Formula	Space group	System	Functional	Remark	Result
gallium metaphosphate	Cc	-	r2SCAN	-	static dielectric constant 6
Ti3GeO8	C222	holes	r2SCAN + spin-orbit coupling	-	Seebeck coefficient at 300 K (doping 1e+18 per cm³) 713 μV/K; Seebeck coefficient at 300 K (doping 1e+19 per cm³) 515 μV/K; Seebeck coefficient at 300 K (doping 1e+20 per cm³) 318 μV/K; Seebeck coefficient at 300 K (doping 1e+21 per cm³) 140 μV/K
SnSiSe4	P-42c	-	r2SCAN+rVV10 and r2SCAN	-	strongest Raman line 194 cm-1; strongest Raman line percent of area 58; strongest Raman line efficiency 15000 ×10⁻⁹ per cm per sr; total Raman efficiency 26000 ×10⁻⁹ per cm per sr; mean electronic permittivity 6.91
CuSO4·H2O	P-1	-	r2SCAN and HSE06	-	highest polar longitudinal frequency 3491 cm-1
SmLiGe	P-62m	electron carriers	HSE06	-	highest power factor over relaxation time (300 K) 5.4 ×10¹⁰ W/(m K² s); highest power factor over relaxation time (600 K) 10 ×10¹⁰ W/(m K² s); highest power factor over relaxation time (900 K) 15 ×10¹⁰ W/(m K² s)
Ta2Ru3Sn2	R3m	-	r2SCAN	signs depend on the cell's orientation	piezoelectric stress coefficient (e15) 0.37 C/m²; piezoelectric stress coefficient (e22) 1.11 C/m²; piezoelectric stress coefficient (e31) 0.27 C/m²; piezoelectric stress coefficient (e33) -0.55 C/m²
AuSbTe	C2/c	-	r2SCAN+rVV10	-	vibrational free energy (50 K) 18 meV/atom; vibrational free energy (100 K) 10 meV/atom; vibrational free energy (200 K) -20 meV/atom; vibrational free energy (298 K) -62 meV/atom; vibrational free energy (600 K) -235 meV/atom; vibrational free energy (1000 K) -524 meV/atom
CdMgS2	P-4m2	-	r2SCAN	without LO-TO splitting	highest zone-center phonon frequency 339 cm-1
Ba2O2F6	P-1	-	r2SCAN and HSE06	-	static dielectric constant 12
ZnSiAsP	Cc	-	r2SCAN	-	largest Pockels coefficient 2.77 pm/V; largest n3r 91.1 pm/V; largest n3r over the permittivity along the field 7.60 pm/V
GaCuLaSrO5	Cm	-	r2SCAN	-	rms displacement along one axis at 0 K (Sr) 0.039 Å; rms displacement along one axis at 0 K (La) 0.034 Å; rms displacement along one axis at 0 K (Cu) 0.039 Å; rms displacement along one axis at 0 K (Ga) 0.038 Å; rms displacement along one axis at 0 K (O) 0.061 Å
TiSc3Mg2S8	R-3m	-	r2SCAN	has imaginary modes	most imaginary phonon frequency -158 cm-1